First-principles data

crystal & system & theory & remark & ΔE_seg (reference: same defect in bulk CoSi2, negative = segregation favored) [eV] \\
\hline
diffusion of the Co self-interstitial along the coincidence interface of Si-terminated CoSi2(111) with bcc Ta(110) & matched at 5:8 surface cells, rotated by 24.7°, Ta strained by 0.5% and -1.5% & RPBE & the same calculation in r2SCAN missed its lab check; an idealized interface & 0.14 \\
diffusion of the interstitial B along the Σ5 (310)[001] symmetric tilt grain boundary in fluorite CoSi2 & - & DFT-r2SCAN & not checked against measurements; the defect's lowest form includes an antisite, and might come apart; some host atoms leave their sites in the lowest form & -1.08 \\
diffusion of the interstitial H along the coincidence interface of Si-terminated CoSi2(111) with N-terminated WC-type TaN(0001) & near-coincidence 7:12 cell, rotated through 10.9°, TaN layer under -2.2% and -2.2% in-plane strain & RPBE & the same calculation in r2SCAN missed its lab check; an idealized interface; a lower structure may exist; the clean interface may be only metastable & -0.98 \\